DFT results

[ωB97M-V//ωB97X-D3(BJ)] gas-phase ion-pair dissociation e⁻ + ZrF2(NH2) → ZrF(NH2)⁺ + F⁻ + e⁻ (remark: not checked against measurements): thermochemical threshold energy at 0 K = 10.12 eV
[CCSD(T)//ωB97X-D3(BJ)] dissociative attachment process e + TiCl2(OH) → Cl + TiCl(OH)⁻ in the gas phase (remark: not checked against measurements): thermochemical threshold energy at 0 K = 3.87 eV
[B2GP-PLYP-D3(BJ)//ωB97X-D3(BJ)] dissociative electron attachment to gas-phase SeO2F2 yielding O⁻ and SeOF2 (remark: not checked against measurements): thermochemical threshold energy at 0 K = 0.67 eV
[B2GP-PLYP-D3(BJ)//ωB97X-D3(BJ)] gas-phase dissociative electron attachment e⁻ + 1,4-C6H4(NH2)2 → C6H7N2 (SMILES [NH]c1ccc(N)cc1) + H⁻, parent molecule: 1,4-diaminobenzene (remark: not checked against measurements; spin-contaminated): thermochemical threshold energy at 0 K = 3.23 eV
[r2SCAN-D4//ωB97X-D3(BJ)] dissociative attachment process e + SeOCl2 → Cl + SeOCl⁻ in the gas phase (remark: not checked against measurements; a ground state's spin is unsure): thermochemical threshold energy at 0 K = 0.20 eV
[r2SCAN-D4//ωB97X-D3(BJ)] gas-phase dissociative ionization e⁻ + PdCp(OH) → Pd(OH)⁺ + Cp + 2 e⁻ (remark: not checked against measurements; a ground state's spin is unsure): thermochemical threshold energy at 0 K = 11.32 eV
[PBE0-D3(BJ)//ωB97X-D3(BJ)] gas-phase dissociative electron attachment e⁻ + SiMe2(OSiMe3) → SiMe(OSiMe3)⁻ + CH3 (remark: not checked against measurements): thermochemical threshold energy at 0 K = 2.13 eV
[B2GP-PLYP-D3(BJ)//ωB97X-D3(BJ)] gas-phase dissociative attachment (e + BH2(NH3) → NH3 + BH2⁻) (remark: not checked against measurements; a ground state's spin is unsure): thermochemical threshold energy at 0 K = 1.09 eV
[ωB97M-V//ωB97X-D3(BJ)] gas-phase ion-pair dissociation e⁻ + SnBr2I → SnBr2⁺ + I⁻ + e⁻ (remark: not checked against measurements): thermochemical threshold energy at 0 K = 7.35 eV
[B2GP-PLYP-D3(BJ)//ωB97X-D3(BJ)] gas-phase dissociative electron attachment e⁻ + TiCl3(NMe2) → TiCl3⁻ + NMe2 (remark: not checked against measurements): thermochemical threshold energy at 0 K = 1.39 eV
[CCSD(T)//ωB97X-D3(BJ)] gas-phase ion-pair formation e⁻ + BEt2Cl → BEt2⁺ + Cl⁻ + e⁻ (remark: not checked against measurements): thermochemical threshold energy at 0 K = 7.76 eV
[PBE0-D3(BJ)//ωB97X-D3(BJ)] gas-phase dissociative electron attachment e⁻ + HfCl3(SMe) → HfCl3⁻ + SMe (remark: not checked against measurements): thermochemical threshold energy at 0 K = 2.62 eV